Calculated properties

CoPtCuAl5 (P4mm) was studied in DFT-PBEsol, where its reflectivity R(λ = 589 nm) equals 69.80 %, its n(589 nm) equals 2.389, its 589 nm extinction coefficient equals 4.489 and its 193 nm extinction coefficient equals 1.974.

Ba2AgGa2O6 (C2/m) was studied in DFT (r2SCAN), where its reflectivity R(λ = 589 nm) equals 12.28 %, its n(589 nm) equals 2.074, its 589 nm extinction coefficient equals 0.086, its n(193 nm) equals 2.023 and its 193 nm extinction coefficient equals 0.743.

PbTe (P63/mmc) (-1% uniaxial strain along [0001]) was studied in WC, where its reflectivity R(λ = 589 nm) equals 62.83 %, its n(589 nm) equals 4.673, its 589 nm extinction coefficient equals 4.255, its n(193 nm) equals 0.523 and its 193 nm extinction coefficient equals 1.763. Experimentally, unstrained PbTe (Fm-3m) has a refractive index of 5.48 (at 18520 nm).

Within DFT-PBEsol, V4Mo3Cu (P4/mmm) is found to have a reflectivity R(λ = 589 nm) of 61.09 %, a n(589 nm) of 3.624, a 589 nm extinction coefficient of 3.985, a n(193 nm) of 0.785 and a 193 nm extinction coefficient of 2.679.